Computed values

formula; system; functional; remark; 0 K thermochemical limit for the reaction [eV]
gas-phase ion-pair formation e⁻ + In(Me-amd) → In⁺ + Me-amd⁻ + e⁻; Me-amd: N,N'-dimethylacetamidinato; CCSD(T)//ωB97X-D3(BJ); not checked against measurements; 7.31
the gas-phase dissociative ionization e⁻ + RuI2(CO)4 → RuI(CO)4⁺ + I + 2 e⁻; -; PBE0-D3(BJ)//ωB97X-D3(BJ); "not checked against measurements; includes a large, rough spin-orbit shift"; 9.68
gas-phase dissociative electron attachment e⁻ + AlMe(dmae) → AlMe + dmae⁻; dmae: 2-dimethylaminoethoxo; r2SCAN-D4//ωB97X-D3(BJ); not checked against measurements; 2.51
the gas-phase ion-pair formation e⁻ + CoCp(NH3) → CoCp⁻ + NH3⁺ + e⁻; -; r2SCAN-D4//ωB97X-D3(BJ); "not checked against measurements; a structure keeps a stray imaginary mode"; 10.41
the gas-phase dissociative electron attachment e⁻ + Ga(CH2tBu)Cl2 → GaCl2 + CH2tBu⁻; -; PBE0-D3(BJ)//ωB97X-D3(BJ); not checked against measurements; 3.08
gas-phase dissociative electron attachment e⁻ + HNiPr2 → NHiPr + iPr⁻; parent molecule: diisopropylamine; B2GP-PLYP-D3(BJ)//ωB97X-D3(BJ); not checked against measurements; 3.67
gas-phase ion-pair formation e⁻ + BCl2(OiPr) → BCl2⁻ + OiPr⁺ (rearranged) + e⁻; -; ωB97M-V//ωB97X-D3(BJ); not checked against measurements; 10.09
Ni(CO)(PF3)⁻ formation through loss of neutral CO in DEA to gaseous Ni(CO)2(PF3); -; r2SCAN-D4//ωB97X-D3(BJ); "not checked against measurements; the double hybrid and the other functionals disagree"; 0.93
gas-phase dissociative electron attachment e⁻ + BHEt → BEt + H⁻; -; ωB97M-V//ωB97X-D3(BJ); not checked against measurements; 2.35
gas-phase dissociative electron attachment e⁻ + Ga(tBu)3 → Ga(tBu)2⁻ + tBu; -; ωB97M-V//ωB97X-D3(BJ); not checked against measurements; 1.37
the gas-phase dissociative ionization e⁻ + V(O)H → VH + O⁺ + 2 e⁻; -; r2SCAN-D4//ωB97X-D3(BJ); not checked against measurements; 20.15
the gas-phase dissociative ionization e⁻ + B(OMe)2 → B(OMe)⁺ + OCH3 + 2 e⁻; -; r2SCAN-D4//ωB97X-D3(BJ); not checked against measurements; 12.45